With RPBE-D3//r²SCAN+rVV10, we obtain for SrCp2 adsorbed on α-cristobalite SiO2(101) with 4.9 single silanols per nm² (associative (non-dissociative) adsorption at 0.61 nm⁻²) (remark: the same calculation in r2SCAN+rVV10 missed its lab check) an adsorption energy, defined as E(adsorbate/surface) − E(surface) − E(free adsorbate) of -1.29 eV. With r²SCAN+rVV10, we obtain for SiHMe3 adsorbed on bare α-Al2O3(0001) (associative (non-dissociative) adsorption at 0.73 nm⁻²) (remark: not checked against measurements; at best metastable, as a reacted form is lower in r2SCAN+rVV10) an adsorption energy, defined as E(adsorbate/surface) − E(surface) − E(free adsorbate) of -0.98 eV. With r²SCAN+rVV10, we obtain for SiF2 adsorbed on bare Si(100), with buckled dimers (p(2×2)) (coverage 0.85 per nm², intact) (remark: this method missed its lab check) an adsorption energy, defined as E(adsorbate/surface) − E(surface) − E(free adsorbate) of -2.46 eV. Calculations on RuCpEt(CO)2 adsorbed on amorphous HfO2 with 6.7 OH per nm² (associative (non-dissociative) adsorption at 0.84 nm⁻²) with rev-vdW-DF2//r²SCAN+rVV10 (remark: not checked against measurements; one small patch, and a learned potential made the glass) yield an adsorption energy, defined as E(adsorbate/surface) − E(surface) − E(free adsorbate) of -0.92 eV. Calculations on MoO2Cl* on Mo(111) with RPBE//rev-vdW-DF2 (remark: the same calculation in rev-vdW-DF2 missed its lab check) yield an energy of adsorption (negative = exothermic) of -5.34 eV and a formation energy w.r.t. Mo(s) + HCl(g) + H2O(g) + H2(g) of -4.04 eV.